DFT results

Crystal, Symmetry, Case, Functional, Remark, ΔE_sub [eV]
Sn5Na, P-421m, "W_Na, site fraction 1/4", r²SCAN, -, 4.78
SnSi4C2Ge3, Cm, "Bi substituting for Ge (site 3 of 3), 1 in 9", PBEsol, -, 1.55
ordered Hf0.5Zr0.5C, R-3m, "Mo_Hf, site fraction 1/7", PBE, -, 2.01
In2PSb, R3m, "Cd substituting for In (next to 1 P and 3 Sb), 1 in 14", PET-OMAD-S (machine-learned potential), -, 0.48
GaSe (gallium selenide), -, "As_Se in a sheet, site fraction 1/18", PBEsol, doubtful, 1.80
MoSeTe, P-6m2, "Sb substituting for Te, 1 in 8", PET-MAD-S 1.6+D3(BJ) (machine-learned potential), -, 0.65
ordered Ge0.5Si2.5N4, I-4, "Al_Si (site 1 of 2), site fraction 1/10", PBEsol, -, 1.18
SnSi5Ge6, Pm, "Al_Si (site 4 of 5), site fraction 1/10", PBE, -, 0.22